* TaRh3Al2 [No. 123]: DFT-r2SCAN ħΩ_p 5.4 eV, Fermi velocity v_F (rms) 0.73 ×10⁶ m/s, total density of states at E_F (spin up + spin down) 0.30 per eV per atom, λ_e-ph 0.32, transport EPC parameter 0.31, phonon energy at which the cumulative transport electron-phonon coupling reaches half its total 12 meV
* BaIr2In9 [No. 191]: PBEsol + spin-orbit coupling ω_p (E ∥ a) 2.3 eV, ω_p (E ∥ c) 3.0 eV
* BaGe (barium monogermanide) [No. 63]: DFT-r2SCAN ħΩ_p 1.8 eV, Fermi velocity v_F (rms) 0.41 ×10⁶ m/s, Allen–Dynes logarithmically averaged phonon energy 10 meV, Allen–Dynes root-mean-square phonon frequency ω_2 13 meV, product λ⟨ω²⟩ of electron-phonon coupling strength and mean-square phonon energy 29 meV², phonon energy at 50% of the integrated e-ph coupling strength λ 11 meV
* CuAl2-type Ta2Ni [I4/mcm]: PBEsol + spin-orbit coupling ħΩ_p 3.7 eV, Fermi velocity v_F (rms) 0.27 ×10⁶ m/s, total density of states at E_F (spin up + spin down) 1.08 per eV per atom, λ_e-ph 0.62, transport EPC parameter 0.64, phonon energy at which the cumulative transport electron-phonon coupling reaches half its total 14 meV
* EuCo2Si2 [I4/mmm]: DFT-PBEsol majority-spin plasma energy 2.2 eV, N(E_F) for majority spin 0.53 per eV per atom, electron-phonon coupling strength in the majority-spin channel 0.087, majority-spin transport electron-phonon coupling constant 0.091, ħω_p (minority spin) 2.8 eV, minority-spin density of states at the Fermi level 0.25 per eV per atom
* Zr3Zn3C [No. 227]: DFT-r2SCAN ħΩ_p 1.8 eV, Fermi velocity v_F (rms) 0.15 ×10⁶ m/s, Allen–Dynes logarithmically averaged phonon energy 19 meV, Allen–Dynes root-mean-square phonon frequency ω_2 25 meV, product λ⟨ω²⟩ of electron-phonon coupling strength and mean-square phonon energy 430 meV², phonon energy at 50% of the integrated e-ph coupling strength λ 19 meV
* C14 Laves phase ScRe2: PBEsol + spin-orbit coupling ħΩ_p 3.7 eV, Fermi velocity v_F (rms) 0.36 ×10⁶ m/s, Allen–Dynes logarithmically averaged phonon energy 18 meV, Allen–Dynes root-mean-square phonon frequency ω_2 20 meV, product λ⟨ω²⟩ of electron-phonon coupling strength and mean-square phonon energy 200 meV², phonon energy at 50% of the integrated e-ph coupling strength λ 18 meV
* WNiP [P-62m]: PBEsol + spin-orbit coupling ħΩ_p 2.6 eV, Fermi velocity v_F (rms) 0.18 ×10⁶ m/s, total density of states at E_F (spin up + spin down) 0.98 per eV per atom, λ_e-ph 0.76, transport EPC parameter 0.78, phonon energy at which the cumulative transport electron-phonon coupling reaches half its total 17 meV